Computed values

Pt6TeSe5 (R32, rhombohedral)
functional: r2SCAN
theoretical energy gap: 0.00 eV

Cu2Ag7 (C2/m, monoclinic), (1 0 0) surface, 13.0 Å slab
functional: HSE06
workfunction: 3.97 eV

α-UNa2O4
functional: HISS+SOC
theoretical energy gap: 4.53 eV

Pt3La2As (Fmmm, orthorhombic), Bi_As, substitution level 1/6
functional: HSE06
substitutional energy: 1.48 eV

Sc3MoN4 (P2/c), neutral Mo vacancy, 32-atom cell
functional: HSE06
N(E) within ~0.4 eV of E_F: 0.108 states/eV per atom

Hf3Pd2Al3 (P-62m)
functional: r2SCAN+SOC
N(E) within ~0.4 eV of E_F: 0.516 states/eV per atom

PdSbF6 (Fm-3m, cubic), (0 0 1) surface, 8.3 Å slab
functional: PBEsol
specific surface energy: 0.13 J m-2

Hg4ZnSeTe4 (I-4), Al substituting for Hg, 1 in 12
functional: HSE06
remark: doubtful: it includes the strain energy of another functional's geometry
substitutional energy: -0.09 eV

Mg5Ga2 (C2/c), Cd substituting for Ga, 1 in 8
functional: PBEsol
N(E) within ~0.4 eV of E_F: 0.346 states/eV per atom

Ti3NbN (Pm-3m), neutral N vacancy, 35-atom cell
functional: r2SCAN
avg. 1NN radial relaxation around the defect (+ outward, − inward): 0.039 angstrom
largest displacement of a host atom: 0.068 angstrom

ordered GaP0.2As0.8 (Imm2, orthorhombic), (1 0 0) surface, 6.0 Å slab
functional: PBEsol+D3(BJ)
ionization potential: 5.10 eV

CsYMnBr6 (P312), (11-20) surface, 14.0 Å film
functional: r2SCAN
ionization potential: 6.62 eV

Au3Mn, (100) film, ≈8 Å thick, Au → Ag substitution at the outermost Au sites
functional: WC
workfunction: 4.16 eV

Zn4Sc5La (P4/mmm, tetragonal)
functional: r2SCAN
E_f: -0.32 eV atom⁻¹

Au2ScMg (Fm-3m, cubic), Mg_Au[0], 64-atom supercell
functional: LDA
N(E) within ~0.4 eV of E_F: 0.540 states/eV per atom

BiSc3S6 (P21/m, monoclinic)
functional: PET-OMat-S (machine-learned potential)
E_f: -1.48 eV atom⁻¹

Cs2Rb2Ag2PAs (Pm)
functional: PBEsol
reciprocal of the direction-averaged inverse hole effective mass: 1.310 m0
enthalpy of mixing ΔH_mix from the Amm2 end members Cs4Ag2PAs and Rb4Ag2PAs: 2.235 meV atom⁻¹

Sn5S4Se6 (P3m1), In substituting for Sn (site 4 of 5), 1 in 15
functional: PET-OMat-S+D3(BJ) (machine-learned potential)
substitutional energy: 0.40 eV

Ga2Zn6Y (P4/mmm, tetragonal), Vac_Y[0], 36-atom supercell
functional: LDA
remark: doubtful
N(E) within ~0.4 eV of E_F: 0.269 states/eV per atom

Heusler AlCo2Ti (Fm-3m, cubic), W_Ti, 25% W doping
functional: PBEsol
N(E) within ~0.4 eV of E_F: 0.551 states/eV per atom
spin polarization ratio near the Fermi energy: 38.48 %
total magnetic moment per cell: 5.979 μB
maximum spin magnetic moment on a single atom: 0.813 μB

Y2ZrInO (P4/mmm), neutral Y vacancy, 30-atom cell
functional: r2SCAN
N(E) within ~0.4 eV of E_F: 0.637 states/eV per atom

Al2Ta3ZrC2 (P3m1, trigonal), Al_i[0], 32-atom supercell
functional: r2SCAN
largest displacement of a host atom: 0.890 angstrom

La2Pd2SiGe3 (Amm2)
functional: r2SCAN
calculated density: 7.351 g/cm³
mean nearest-neighbour (NN) spacing: 2.676 angstrom
cell parameter a: 4.348 angstrom
unit-cell edge length b: 4.411 angstrom
length of lattice vector c: 17.35 angstrom
average distance between Ge and its 3 nearest neighbours: 2.522 angstrom

ZnMg2N2 (I4/mmm, tetragonal), (1 1 0) surface, 6.6 Å slab
functional: r2SCAN+D3(BJ)-ATM
theoretical energy gap: 1.32 eV

KAs (P212121, orthorhombic), (0 0 1) surface, 11.5 Å slab
functional: HSE06
theoretical E_g (direct): 1.328 eV

wurtz-stannite CdCu2SiS4, Zn_Cd, substitution level 1/4
functional: DSH
theoretical largest eigenvalue gap in the neighborhood of the Fermi level: 3.013 eV
theoretical E_LUMO − E_HOMO: 3.013 eV
expt.: undoped CdCu2SiS4 (wurtz-stannite, Pmn21): band gap 2.45 eV (300 K, indirect)

GeSi3C3Sn (Pm)
functional: MS-PBEl
N(E) within ~0.4 eV of E_F: 0.071 states/eV per atom

W2SeTe3 (P-3m1), P substituting for Se, 1 in 8
functional: r2SCAN+rVV10
cell parameter a: 3.479 angstrom
length of lattice vector c: 27.80 angstrom
doped-site bond distance d_avg, averaged over the 3 nearest neighbours: 2.411 angstrom
volumetric strain based on volume per atom: -0.260 %

InSbSe3, neutral Se vacancy (next to 1 In and 2 Sb) in a sheet, 20-atom cell
functional: r2SCAN
ionization potential: 5.01 eV

AlZn2Mg2 (P4/mbm, tetragonal), (1 0 0) surface, 9.9 Å slab
functional: HSE06
remark: doubtful: it includes the strain energy of another functional's geometry
specific surface energy: 0.97 J m-2

Co5SrP2 (Immm, orthorhombic)
functional: r2SCAN
B_0: 153 GPa

ordered Mg0.25Zn0.75MoO4 (C2, monoclinic)
functional: HSE06
average distance between Zn and its 6 nearest neighbours: 2.132 angstrom
average distance between Mg and its 6 nearest neighbours: 2.110 angstrom